Simulation summary

Task: estimate the MACE-MPA-0+D3(BJ) (machine-learned potential) result for Hf₂SnS₄Se₂ (P3m1) (at a pressure of 2 GPa).
Answer: volume 22 Å³ per atom

Task: estimate the DFT-HSE06 result for Nb₆CuAsP (P6̄).
Answer: volume 16 Å³ per atom

Q: What does DFT-r2SCAN give for Hf₂ZrGe₂ (P4/mbm)?
A: The volume is 19 Å³ per atom.

Task: estimate the DFT-r2SCAN result for ordered MgS₀.₂₅Se₀.₅Te₀.₂₅ (R3m).
Answer: volume 27 Å³ per atom

Task: estimate the DFT-r2SCAN result for Hf₄PbC₂Se (P6̄m2).
Answer: volume 17 Å³ per atom

Task: estimate the DFT-r2SCAN result for Ga₂CuAgO₄ (P6̄m2).
Answer: volume 11 Å³ per atom

Task: estimate the DFT-HSE06 result for MgCdSc₃Ag (I4/mmm).
Answer: volume 22 Å³ per atom

Task: estimate the DFT-PBEsol result for ordered NiGe₀.₄Si₀.₆ (P2/m) (at a pressure of 4.5 GPa).
Answer: volume 12 Å³ per atom